According to DFT (r2SCAN), NiSi3 [R-3m, No. 166] has a formation energy per atom of -0.06 eV/atom. According to r²SCAN+rVV10, PtMnMgCuSe4 [P3m1, No. 156] has a crystal density of 7.09 g/cc, an energy relative to competing phases of 38 meV atom⁻¹, a crystal binding energy relative to isolated atoms of 4.02 eV/atom and an electronic density of states at the Fermi level N(EF) of 0.13 per eV per atom. At the DFT (r2SCAN) level, the (010) surface of Ca2MnRuO6 [P21/c] shows a vacuum work function of 4.93 eV. According to DFT (r2SCAN), the (001) surface of Cr4CoAl3 [P4/mmm] has a γ_surf of 2.03 J/m^2.